Calculated properties

Q: What does r²SCAN ΔSCF give for a Ga atom (neighbours O at 1.81, 1.83 and 1.83 Å; H at 1.64 Å; nearest metal Zn at 2.68 Å; 1.64 Å from the defect) at an O vacancy holding one H (charge +1; as H on metal; the missing O was bonded to 2 Ga and 1 Zn; nearest metals Ga at 1.8 Å, Ga at 1.9 Å, Zn at 2.6 Å, Zn at 3.0 Å and Zn at 3.2 Å) in amorphous InGaZnO4 with a low mass density of 5.24 g cm⁻³ (remark: not checked against measurements; a learned potential made the glass; without the cell's charged background, about 0.2 eV higher per unit of positive charge)?
A: The ΔBE(Ga 2p) relative to the Ga mean in the defect-free film is 0.23 eV.